Simulation summary

am-InGaZnO$_{4}$, Ga atom (with a share of the trapped electrons; neighbours O at 1.88, 1.89 and 1.90 Å; nearest metal Ga at 2.60 Å; 1.56 Å from the defect) at an O vacancy (charge 0; the missing O was bonded to 2 Ga and 1 Zn; nearest metals Ga at 1.6 Å, Ga at 1.6 Å, Zn at 2.0 Å, Zn at 3.8 Å and In at 3.8 Å) by HSE06 on r2SCAN geometries (remark: such values missed their lab check; a learned potential made the glass) -> NQCC C_Q for Ga-71 14.0 MHz, η$_{Q}$ 0.31
am-Ga$_{2}$O$_{3}$, Ga atom (bonded to 4 O at 1.82 to 1.90 Å), undefected host, quenched structure no. 3 by LAK on r2SCAN geometries (remark: such values missed their lab check; a learned potential made the glass) -> NQCC C_Q for Ga-71 -16.2 MHz